* Ti5Sn in Cmmm: DFT (LDA) D(E) averaged from about 0.2 eV below to about 0.2 eV above EF 1.261 states/eV per atom